{"compound": "filled skutterudite Fe4P12Th", "method": "r²SCAN", "bulk modulus [GPa]": 171}
{"compound": "ClLi2N3", "space_group": "Ibam", "method": "PBE", "bulk modulus [GPa]": 25}
{"compound": "AlGaNi3", "space_group": "R-3m", "method": "r²SCAN", "bulk modulus [GPa]": 185}
{"compound": "CsHgP", "space_group": "P63/mmc", "method": "r2SCAN+rVV10", "bulk modulus [GPa]": 35}
{"compound": "Ga2NiZr6", "space_group": "P-62m", "method": "r²SCAN", "bulk modulus [GPa]": 114}
{"compound": "KO6Ti2V", "space_group": "P-1", "method": "r2SCAN+rVV10", "bulk modulus [GPa]": 74}
{"compound": "IrNi3PtRe3", "space_group": "P-6m2", "method": "r²SCAN", "bulk modulus [GPa]": 316}
{"compound": "AsRhZr", "space_group": "Pnma", "method": "r²SCAN", "bulk modulus [GPa]": 189}
{"compound": "In2PPt6W2", "space_group": "P4/mmm", "method": "r²SCAN", "bulk modulus [GPa]": 211}
{"compound": "Ga3GdRu", "space_group": "Pm-3m", "method": "r²SCAN", "bulk modulus [GPa]": 119}
{"compound": "BaAg2Si2", "space_group": "I4/mmm", "system": "no spin", "method": "r²SCAN", "bulk modulus [GPa]": 70}
{"compound": "L12 GeNi3", "space_group": "Pm-3m", "method": "r²SCAN", "bulk modulus [GPa]": 215}